- substrate-free HfO2 film with a thickness of 6 cation layers, cut parallel to the (001) plane of the polar Pca21 crystal, polar axis c, 1×2 cell, with 2 × (OH⁻ added on the positive face and H⁺ added on the negative face), doped with 1 Al for Hf and 1 F for O per 52 Å² cell, dopants in the middle layers: r2SCAN+rVV10 (remark: not checked against measurements) site-averaged aluminum effective coordination number 5.9, average Al–ligand distance in the first coordination shell 1.929 Å, mean QTAIM charge of Al 2.53 e, mean number of cations bound to F 3, average F–ligand distance in the first coordination shell 2.250 Å, mean QTAIM charge of F -0.85 e